Within r2SCAN meta-GGA, Ti6CrGa5(001) [Immm] (6.0 Å thick film) (remark: doubtful) is found to have a work function of 4.1 eV. V_Si^{0} in MgCu6Si2 [P4/mmm] (calculated in a cell of 36 atoms) was studied in HSE06 hybrid DFT, where its density of states within about 0.4 eV of the Fermi level equals 0.220 states/eV per atom. Within HSE06 hybrid DFT, Y3Ni2Si2(010) [Immm] (10.1 Å thick film) is found to have a work function of 3.6 eV. The (10-10) surface of BaCu4As2 [R-3m] (3.6 Å film) was studied in r2SCAN meta-GGA, where its work function equals 3.6 eV. UFe2CSi [Cmcm] was studied in DFT (PBEsol), where its density of states within about 0.4 eV of the Fermi level equals 1.319 states/eV per atom, its spin polarisation near the Fermi level equals 16.88 % and its largest spin moment on one atom equals 0.652 μB. The (10-11) surface of ilmenite-type ZnTiO3 [R-3] (16.7 Å film) was studied in HSE06 hybrid DFT, where its mean distance to the nearest neighbour equals 1.873 Å, its distance between the film's outermost nuclei equals 16.13 Å and its shortest distance between two atoms equals 1.728 Å. Sc5SiSeS3 [Cm] was studied in r2SCAN meta-GGA, where its density of states within about 0.4 eV of the Fermi level equals 0.427 states/eV per atom, its shear modulus (Hill average) equals 60.41 GPa, its Young's modulus (Hill average) equals 149.2 GPa, its energy of mixing from Sc5SiSe4 and Sc5SiS4 in the I4/m structure equals 7.678 meV/atom, its Poisson's ratio (Hill average) equals 0.234 and its longitudinal speed of sound in a polycrystal equals 6.795 km/s. Within HSE06 hybrid DFT, Ti4RhCo [P4/mmm] is found to have a computed band gap of 0.0 eV. Within DFT-LDA, La2Cu2O5(010) [Pbam] (20.8 Å thick film) is found to have a computed band gap of 0.0 eV. Within PET-OMat-S (machine-learned potential), Cu2Al2Se2TeS [P1] is found to have a transverse speed of sound in a polycrystal of 2.445 km/s and an elastic Debye temperature of 288.1 K. Cd substituting for Cu in W2CoPt4Cu [Pmmm] (1 in 4) was studied in DFT (PBEsol), where its density of states within about 0.4 eV of the Fermi level equals 1.185 states/eV per atom, its net spin moment of the cell equals 0.001 μB and its largest spin moment on one atom equals 1.400 μB. C_O (site 1 of 4) in Sr3Sn2O7 [Cmcm] (substituted fraction x = 1/14) was studied in optPBE-vdW, where its net spin moment of the cell equals 2 μB and its largest spin moment on one atom equals 0.796 μB. Si_Ge in Ge3P4 [P-43m] (substituted fraction x = 1/24) was studied in vdW-DF-C09 (remark: doubtful: it includes the strain energy of another functional's geometry), where its substitution energy equals -0.4 eV. Within rev-vdW-DF2, Li2Y2IBr7 [Cm] is found to have a volume of 30 Å³ per atom. HfZrCl8 [P2] was studied in rev-vdW-DF2, where its volume equals 27 Å³ per atom. Yb2Ni4As3P [Amm2] was studied in HSE06 hybrid DFT, where its volume equals 16 Å³ per atom. N_O (4-fold site) in La4Zr3O12 [R-3] (substituted fraction x = 1/24) was studied in DD-r²SCANH, where its computed gap between filled and empty levels equals 2.980 eV, its net spin moment of the cell equals 1 μB and its largest spin moment on one atom equals 0.734 μB. Within DFT-LDA, Na2LiRhH6 [Fm-3m] (remark: doubtful: it includes the strain energy of another functional's geometry) is found to have a formation energy of -0.5 eV per atom. Within r2SCAN meta-GGA, C_O (site 3 of 3) in calcium metavanadate [C2/m] (substituted fraction x = 1/18) is found to have a net spin moment of the cell of 2 μB. Within r2SCAN meta-GGA, Nb4SnC2P [P-6m2] is found to have a density of states within about 0.2 eV of the Fermi level of 0.416 states/eV per atom. Within r2SCAN meta-GGA, Sc2TiGa9 [P4/mmm] is found to have a lattice constant a of 4.039 Å and a lattice constant c of 12.06 Å. O substituting for N in Sr3NBi [P63/mmc] (1 in 6) was studied in optPBE-vdW (remark: doubtful: it includes the strain energy of another functional's geometry), where its substitution energy equals -3.5 eV. Within r2SCAN meta-GGA, Cl_S (site 5 of 6) in Mg3CdZn2S6 [R3m] (substituted fraction x = 1/18) is found to have a lattice constant a of 3.964 Å, a lattice constant c of 59.15 Å, a mean distance from the doped site to its 4 nearest neighbours of 2.658 Å and a change in volume per atom of 1.383 %. Bi substituting for Te (site 1 of 4) in InAl3Te4 [P63mc] (1 in 24) was studied in HSE06+D3(BJ) (remark: doubtful: it includes the strain energy of another functional's geometry), where its substitution energy equals 1.8 eV. SrRuGe3(100) [I4mm] (8.9 Å thick film) was studied in r²SCAN+SOC, where its density of states within about 0.2 eV of the Fermi level equals 0.628 states/eV per atom. A neutral O vacancy (next to 1 Nb and 2 Zr) in ZrNbNO3 [P21] (24-atom cell, from the pure elements) was studied in MACE-MPA-0 (machine-learned potential), where its formation energy equals 4.9 eV. Within PET-MAD-S 1.6 (machine-learned potential), CuSbSF2 [Cmcm] is found to have a shear modulus (Hill average) of 12.53 GPa, a Young's modulus (Hill average) of 34.13 GPa, a highest zone-centre vibration of the computed cell of 439.2 cm⁻¹, a Poisson's ratio (Hill average) of 0.362, a longitudinal speed of sound in a polycrystal of 3.441 km/s and a transverse speed of sound in a polycrystal of 1.599 km/s. Within r²SCAN+D3(BJ), Sr3SiCl2 [Immm] is found to have a volume of 31 Å³ per atom. V substituting for Ti in a sheet of TiCl2 (1 in 12) was studied in r2SCAN meta-GGA, where its net spin moment of the cell equals 1 μB and its largest spin moment on one atom equals 2.120 μB. Sn2GeSiO8(100) [Imm2] (9.7 Å thick film) was studied in HSE06 hybrid DFT, where its ionization energy equals 8.4 eV. Within mBEEF, SrPdAl3(100) [I4mm] (10.8 Å thick film) (remark: doubtful) is found to have a density of states within about 0.2 eV of the Fermi level of 0.529 states/eV per atom. Within r²SCAN+rVV10, La2GeBr2 [P-3m1] is found to have a computed widest gap near the Fermi level of 0.564 eV and a computed gap between filled and empty levels of 0.564 eV.